According to r²SCAN, Cd2Si2PAs3 (C2) has an a-axis length of 12.24 angstrom, a cell parameter along the b axis of 5.884 angstrom, a lattice parameter c of 5.844 angstrom, a density of 4.790 g/cm3, a mean nearest-neighbour distance of 2.379 angstrom and a β (conventional cell) of 117.9 deg.
At the r²SCAN level, Y3As2Bi (P-3m1) shows an a-axis length of 4.209 angstrom, a lattice parameter c of 10.48 angstrom, a density of 6.459 g/cm3, a mean nearest-neighbour distance of 2.958 angstrom and a smallest interatomic separation of 2.920 angstrom.
According to r²SCAN, Hf substituting for Ti (site 2 of 3) in ScTi5Co6 (C2/m) (1 in 10) has an a-axis length of 7.428 angstrom, a cell parameter along the b axis of 12.86 angstrom, a lattice parameter c of 4.284 angstrom, an average distance from the impurity site to the 8 nearest atoms of 2.653 angstrom and a ΔV/V (per-atom volumes) of 1.669 %.
According to HSE06, Pb(Zn) in cubic ZnO2 (1/16 substitution) has an a-axis length of 4.946 angstrom, an average distance from the impurity site to the 6 nearest atoms of 2.432 angstrom and a ΔV/V (per-atom volumes) of 3.744 %.